DFT results

Formula  System  Functional  Remark  Result
Ru(0001) with 1.0 O per nm² on its terrace  etch step *RuO3 + *O → RuO4(g) (the Ru is an adatom, and takes O from the terrace), 1.01 nm² cell  RPBE//r2SCAN+rVV10  not checked against measurements  energy change of reaction through to fully separated products 3.70 eV; ΔE_rxn before desorption of the products 1.20 eV; energy to desorb the gaseous product 2.50 eV
the reaction MoF5* + Al* → MoF4* + AlF* on Mo(110)  -  rev-vdW-DF2  this method puts whole depositions too far uphill  reaction energy E_rxn, non-interacting separate adsorbates -1.30 eV
cyclo[C(CHCH3)CHCHCHCH]* + O* → cyclo[C(CHCH2)CHCHCHCH]* + OH* on Co(0001)  -  rev-vdW-DF2  not checked against measurements  reaction energy E_rxn, non-interacting separate adsorbates -0.03 eV
surface decomposition of SiHBr* to SiH* + Br* on the Si termination of TiSi2(111) in the C54 phase  -  RPBE//rev-vdW-DF2  not checked against measurements  reaction energy E_rxn, non-interacting separate adsorbates 0.22 eV
4H-polytype SiC(000-1) covered by H  reaction H* + H* → H2(g) (recombinative desorption) at two neighbouring top atoms (C-H and C-H), 0.98 nm² cell  ωB97M-V//r2SCAN+rVV10  not checked against measurements  net reaction energy to the desorbed, separated products 4.63 eV
CCHCC* → CHC* + C2* on Si-terminated PtSi(011) (lattice parameters b < a < c)  -  r2SCAN+rVV10//rev-vdW-DF2  not checked against measurements  reaction energy E_rxn, non-interacting separate adsorbates 1.42 eV
amorphous SiO2 with one OH group per six Si atoms (Si36O75H6 model)  reaction Si-OH + H2O → Si-OH + H2O of one molecule with one Si-OH bond, mean over 3 typical bonds  rev-vdW-DF2 on r2SCAN+rVV10 geometries  the same calculation in r2SCAN+rVV10 missed its lab check on reaction energies; the glass is a bond-switching model; an exchange, so it measures only a rearrangement of the glass  reaction energy ΔE (from the isolated molecule and bare glass, byproduct released as gas, negative if favorable) 0.00 eV
SiH2CH3* → CH3* + SiH2* on Si-terminated Mo3Si(110)  -  rev-vdW-DF2  not checked against measurements  reaction energy E_rxn, non-interacting separate adsorbates 0.25 eV
AlH2F* dissociation to AlH2* + F* on the RhAl(110) surface exposing both Al and Rh  -  RPBE//rev-vdW-DF2  this method puts whole depositions too far uphill  reaction energy E_rxn, non-interacting separate adsorbates 1.21 eV
the reaction Ni(tmeda)Cl* + AlH(CH3)2Cl* → Ni(tmeda)(CH3)Cl* + AlH(CH3)Cl* on Al/Ni-terminated NiAl(110)  tmeda: tetramethylethylenediamine  RPBE//rev-vdW-DF2  this method puts whole depositions too far uphill; a bond is so stretched that an adsorbate may be little more than its pieces  reaction energy E_rxn, non-interacting separate adsorbates 0.12 eV
loss of one H atom from adsorbed CH3CH2I to the Ir(111) surface, leaving CH2CH2I* and H*  -  optB88-vdW//rev-vdW-DF2  not checked against measurements  reaction energy E_rxn, non-interacting separate adsorbates -0.14 eV
amorphous Si3N4 with 4.3 NH2 and 4.3 NH per nm²  reaction [C6H4N3]* + Mo(CO)6 → [C6H4N3]Mo(CO)5* + CO at a full inhibitor layer of benzotriazole (bound by benzotriazole + NH2* → C6H4N3* + NH3; 3.4 per nm²), less one molecule per cell,, 1.16 nm² cell  r2SCAN+rVV10  not checked against measurements; its edge-sharing tetrahedra may be unusually reactive; one patch of a glass that a learned potential made; the slab has a lower form  ΔE, separated reactants → adsorbed products 0.37 eV